gaseous GaCl2(NiPr2), name: dichloro(diisopropylamido)gallium by ωB97M-V//ωB97X-D3(BJ) → Ga 4s character of the excess-electron orbital in the relaxed anion 32 %, Ga 4p character of the excess-electron orbital in the relaxed anion 24 %, Cl 3p character of the excess-electron orbital in the relaxed anion 19 %, N 2p character of the excess-electron orbital in the relaxed anion 14 %, residual weight of the relaxed anion's extra-electron orbital after projecting out the occupied free-atom shells 6 %, RMS radius of the excess-electron orbital in the relaxed anion 2.1 Å